Computed values

* V2O5 (space group Cc, #9): a fit to the RPA's screening (on r²SCAN's bands) inverse screening length 1.29 Å⁻¹
* SrMg(TeO3)2 (space group Pnma): a fit to the RPA's screening (on r²SCAN's bands) inverse screening length 1.34 Å⁻¹
* MgZnGe2As4 (space group P222_1, #17): a fit to the RPA's screening (on r²SCAN's bands) inverse screening length 1.17 Å⁻¹
* SrMgH4 (space group Cmc2_1, #36): a fit to the RPA's screening (on r²SCAN's bands) inverse screening length 1.21 Å⁻¹
* Cs3SbF6 (space group R3): a fit to the RPA's screening (on r²SCAN's bands) inverse screening length 1.30 Å⁻¹
* MgZnSiO4 (space group Imma): a fit to the RPA's screening (on r²SCAN's bands) inverse screening length 1.50 Å⁻¹
* Al2Ti2GeO9 (space group C2/c, #15): a fit to the RPA's screening (on r²SCAN's bands) inverse screening length 1.45 Å⁻¹
* Sr3Al2P4 (space group C2/c, #15): a fit to the RPA's screening (on r²SCAN's bands) inverse screening length 1.21 Å⁻¹
* ZnSiO3 (space group P2_1, #4): a fit to the RPA's screening (on r²SCAN's bands) inverse screening length 1.37 Å⁻¹
* InS (space group Pnma, #62): a fit to the RPA's screening (on r²SCAN's bands) inverse screening length 1.20 Å⁻¹
* SiS (space group Cmc2_1, #36): a fit to the RPA's screening (on r²SCAN's bands) inverse screening length 1.20 Å⁻¹
* K5V10O27F (space group Pm): a fit to the RPA's screening (on r²SCAN's bands) inverse screening length 1.25 Å⁻¹